Computed values

r2SCAN predicts that TiCr2Si6 (titanium chromium silicide) (C222, No. 21) has an electric field gradient Vzz at Ti of -1.90 ×10²¹ V/m², an asymmetry parameter of the electric field gradient at Ti of 0.30, a magnitude of the Ti quadrupole coupling constant of 11.4 MHz, a highest nuclear quadrupole resonance frequency of titanium of 2.42 MHz, an electric field gradient Vzz at Cr of 1.83 ×10²¹ V/m² and an asymmetry parameter of the electric field gradient at Cr of 0.87.

r²SCAN+rVV10 predicts that ErY3S6 (R-3) (remark: 4f levels left out) has an energy above the hull (EAH) of 36 meV per atom and a mass density of 4.11 g/cm³.

r2SCAN gives CaCu2 (C2/m) an absorption cross section per unit volume of a small sphere in water from 400 to 700 nm of 27 μm²/μm³ and an absorption cross section per unit volume of a small sphere in water from 700 to 1350 nm of 6.9 μm²/μm³.

r2SCAN predicts that KNb4O5F (P4/mmm, No. 123) has an unscreened plasma frequency of 2.59 eV, an rms Fermi velocity ⟨v_F²⟩^(1/2) of 4.34 ×10⁵ m/s, a product of electrical resistivity ρ and carrier mean free path λ of 34.6 ×10⁻¹⁶ Ω m², a minimum plasma frequency of 0.91 eV, a largest intraband plasma frequency of 3.11 eV and a product of resistivity and electron mean free path along the most favourable axis of 24.6 ×10⁻¹⁶ Ω m².

r2SCAN gives La6C2NS3 (C2/m, No. 12) an average interband ε₂ between 800 and 2500 nm of 2.2.

r²SCAN+rVV10 predicts that Rb3UPu2S6 (C2/m) has a mean atoms-in-molecules (AIM) basin volume for Rb of 27.7 Å³, a mean atoms-in-molecules (AIM) basin volume for U of 21.3 Å³, a mean atoms-in-molecules (AIM) basin volume for Pu of 21.2 Å³ and a mean atoms-in-molecules (AIM) basin volume for S of 32.3 Å³.

r2SCAN gives intermetallic YSc2 (C2/m, No. 12) a mean Y spin moment together with the spin it induces in its surroundings of 0.78 μ_B.

HSE06 gives C19H20INO3 (P1) a calculated Eg^dir of 2.01 eV, a calculated Eg (with SOC) of 2.01 eV and a calculated smallest same-k valence-to-conduction gap with SOC of 2.01 eV.

r2SCAN gives TaMnRh6 (P4/mmm) a C11 of 455 GPa, a C12 of 102 GPa, a C13 of 190 GPa, a C33 of 376 GPa, a C44 of 176 GPa and a C66 of 91.8 GPa.

r2SCAN gives intermetallic Sc6Ag5Al (Cmmm, No. 65) an absorption cross section per unit volume of a small sphere in water from 400 to 700 nm of 25 μm²/μm³ and an absorption cross section per unit volume of a small sphere in water from 700 to 1350 nm of 9.5 μm²/μm³.

r2SCAN gives KAl(SO4)2 (C2/m) an energy above the hull (EAH) of 0.0 meV per atom, a cohesive energy of the solid of 4.82 eV atom⁻¹ and a mass density of 2.74 g/cm³. In the lab, KAl(SO4)2 (P321) shows a density of 2.75 g/cm³.

r2SCAN gives Zr3NiGe2 (zirconium nickel germanide) (Pnma, No. 62) a distance between the nearest nickel and germanium atoms of 2.37 Å, a distance between the nearest zirconium and nickel atoms of 2.60 Å and a distance between the nearest zirconium and germanium atoms of 2.77 Å.